DFT results

rVV10 run on PtPdNi2Si2 [P4mm], neutral Si-on-Pt antisite, 24-atom cell, from the pure elements (remark: doubtful: it includes the strain energy of another functional's geometry) finished: formation energy E_f = 2.69 eV
DFT-PBEsol run on PNO [I212121, #24], arsenic dopant on a phosphorus site (AsP), 1 in 12 (remark: doubtful: two programs disagree under PBEsol) finished: ΔE_sub = 3.25 eV
hybrid DFT (HSE06) run on Sr2Rh3AgSb4 [P-4m2, #115] finished: compression modulus = 93 GPa
DFT-PBEsol run on Y6Rh5Ga [Immm] finished: calculated bandgap energy = 0.00 eV
DFT (LDA) run on ScHf2ZrN4 [P2/m], S substituting for N (next to 3 Hf, 1 Sc and 2 Zr), 1 in 16 finished: electronic DOS in a window of about ±0.4 eV centered on the Fermi energy = 0.290 states/eV per atom
DFT (r2SCAN) run on Nb6Cr7 [R-3m], (10-11) surface, 8.3 Å film finished: electronic DOS in a window of about ±0.2 eV centered on the Fermi energy = 1.098 states/eV per atom
DFT-PBEsol run on La3Zn2Al, (110) film, about 13 Å thick, with Cd for the outermost Al finished: calculated bandgap energy = 0.00 eV
PBEsol+U run on Ba2UNiO6 [Fm-3m, #225] finished: compression modulus = 129 GPa
AM05 run on ZnO [R3m, #160], neutral interstitial hydrogen (H_i), 32-atom cell, O-rich (remark: doubtful: it includes the strain energy of another functional's geometry) finished: formation energy E_f = 1.25 eV
DFT (r2SCAN) run on ZrSnS2Se2 [Cc, #9], neutral sulfur vacancy (VS) (3-fold site), 24-atom cell finished: calculated E_gap (HOMO-LUMO) = 0.074 eV
hybrid DFT (HSE06) run on Mn3Fe3Ge2 [P-6m2], Al substituting for Ge (site 1 of 2), 1 in 6 (remark: doubtful: the cells may be in different spin or electronic states, so their differences needn't come from the stated change) finished: electronic DOS in a window of about ±0.4 eV centered on the Fermi energy = 0.324 states/eV per atom, degree of spin polarisation around EF = -22.08 %, total spin moment ms of the cell = 60.65 Bohr magnetons, largest local magnetic moment (spin contribution) = 3.904 Bohr magnetons
r2SCAN+D3(BJ)-ATM run on Zr4SiC2 [P21/m, #11], neutral zirconium vacancy (VZr) (4-fold site), 28-atom cell finished: electronic DOS in a window of about ±0.4 eV centered on the Fermi energy = 0.492 states/eV per atom
hybrid DFT (HSE06) run on La2PtAuZn4 [Amm2, #38] finished: electronic DOS in a window of about ±0.4 eV centered on the Fermi energy = 0.470 states/eV per atom
PET-OMAD-S (machine-learned potential) run on Ba2CaReO6 [I4/m, #87], (100)-oriented surface, 5.9 Å film finished: γ_surf = 0.90 J/m²
hybrid DFT (HSE06) run on BaSrCuGe [R3m, #160] (remark: doubtful: it includes the strain energy of another functional's geometry) finished: formation energy per atom = -0.39 eV atom⁻¹
optB86b-vdW run on MnAu2Sn6 [Immm, #71], (001)-oriented surface, 21.4 Å film finished: work function φ = 4.60 eV